DFT results

Calculations on tetragonal CrMn2Ni (P4/mmm, #123) (+1.5% uniaxial strain along [100], other dimensions held) with MEAM (force field) yield a lowest optical phonon at the zone centre (negative if imaginary) of 166.0 cm⁻¹.
Calculations on CdZnIn4O8 (R3m) (+0.8% biaxial strain in the (0001) plane) with PBEsol yield an energy relative to the unstrained cell of 1.277 meV/atom and a mean in-plane stress, positive in tension of 1.924 GPa.
Calculations on Sn3CSi (R3m) with r2SCAN yield a density of states within about 0.2 eV of the Fermi level of 0.200 states/eV per atom.
Calculations on tetragonal Ga2SnTe (I-42d, #122) with GW (G₀W₀@HSE06) yield a computed band gap of 0.85 eV.
Calculations on tetragonal CaHgZn2Te4 (I-4, #82) with PBEsol yield a volume of 32.9 Å³ per atom.
With MACE-MPA-0+D3(BJ) (machine-learned potential), we obtain for rhombohedral Cd3Zn4Se7 (R3m, #160) (-2% biaxial strain in the (0001) plane) a volume of 24.6 Å³ per atom.
With r2SCAN, we obtain for cubic MgZrRhAl (F-43m, #216) a hole mass (harmonic mean over directions) of 0.795 m_e.
Calculations on monoclinic BaMnSO (P21/m, #11) (on the lattice of BaCoSO) with PBEsol+DMFT yield a largest lasting moment of a d shell in the paramagnet of 4.722 μB and a largest instantaneous moment of a d shell of 4.751 μB.
With HISS, we obtain for cubic CoAl (P213, #198) a computed band gap of 0.60 eV. When CoAl (Pm-3m) is measured, the band gap is 0 eV (metallic, no gap).
Calculations on rhombohedral Ti2Hf5C7 (R3m, #160) with WC (remark: doubtful: it includes the strain energy of another functional's geometry) yield an energy of formation of -0.32 eV per atom.
With PET-OMat-S+D3(BJ) (machine-learned potential), we obtain for Cd3Zn2SeTe4 (I-4m2) a volume of 30.7 Å³ per atom.
Calculations on orthorhombic BeCd2O3 (Imm2, #44) with r2SCAN (remark: doubtful) yield a hole mass (harmonic mean over directions) of 0.541 m_e.
Calculations on tetragonal Ta2RhCo (P4/mmm, #123) with r2SCAN yield a density of states within about 0.2 eV of the Fermi level of 0.859 states/eV per atom, a Drude plasma energy (mean over directions) of 6.093 eV, a Drude plasma energy (in the basal plane) of 6.514 eV, a Drude plasma energy (along c) of 5.150 eV, a resistivity times mean free path, ρλ (mean over directions) of 7.209 10⁻¹⁶ Ω m² and a resistivity times mean free path, ρλ (in the basal plane) of 6.531 10⁻¹⁶ Ω m².
Calculations on orthorhombic TaRu3Al2 (Cmmm, #65) with WC yield a density of states within about 0.2 eV of the Fermi level of 0.352 states/eV per atom.
Calculations on tetragonal Ti4RuPd (P4/mmm, #123) (-3% biaxial strain in the (001) plane) with r2SCAN yield a strain normal to the (001) plane of 4.016 %.
With SevenNet-l3i5 (machine-learned potential), we obtain for rhombohedral SrCu2Zn (R-3m, #166) an elastic constant C44 of 9.69 GPa, a Poisson's ratio (Hill average) of 0.319, a longitudinal speed of sound in a polycrystal of 3.561 km/s, a transverse speed of sound in a polycrystal of 1.836 km/s and an elastic Debye temperature of 221.1 K.